Calculated properties

According to r2SCAN+rVV10, AsB2P [P-4m2] (temperature: 300) has a κL,c(300 K) from DFT (r2SCAN) + phonon BTE of 340.91 W/(m·K).
According to r2SCAN+rVV10, Ag2Cs2GaRbS4 [P21/c] (temperature: 300) has a κL,c(300 K) from DFT (r2SCAN) + phonon BTE of 0.32 W/(m·K).